{"formula": "antifluorite magnesium silicide", "case": "Mg 2p3/2", "xc": "HSE06", "E_B referred to the valence-band maximum (VBM) [eV]": 50.00}